Simulation summary

CaGa$_{2}$Ir$_{2}$ (P4/nmm, No. 129) by r²SCAN -> unscreened plasma energy of free electrons 3.86 eV, least unscreened plasma energy over polarisations 2.49 eV, lowest plasmon 13.76 eV, plasmonic quality −ε1/ε2 at 633 nm 0.13, sunlight absorbed by an opaque piece 39 %, daylight through a 10 nm film 21 %
Pd$_{14}$SnTi (P4/mmm, No. 123) by r²SCAN -> unscreened plasma energy of free electrons 3.83 eV, least unscreened plasma energy over polarisations 3.37 eV, plasmonic quality −ε1/ε2 at 633 nm 0.53, sunlight absorbed by an opaque piece 31 %, daylight through a 10 nm film 19 %, width of hyperbolic range 0.00 eV
AlMg$_{2}$Si (P2$_{1}$/m, No. 11) by r²SCAN -> unscreened plasma energy of free electrons 4.69 eV, least unscreened plasma energy over polarisations 3.50 eV, lowest plasmon 14.20 eV, sunlight absorbed by an opaque piece 37 %, daylight through a 10 nm film 10 %, width of hyperbolic range 0.00 eV
GaSn$_{2}$Y$_{2}$ (C2/m, No. 12) by r²SCAN -> unscreened plasma energy of free electrons 2.36 eV, least unscreened plasma energy over polarisations 1.83 eV, lowest plasmon 13.89 eV, sunlight absorbed by an opaque piece 47 %, daylight through a 10 nm film 23 %, width of hyperbolic range 0.00 eV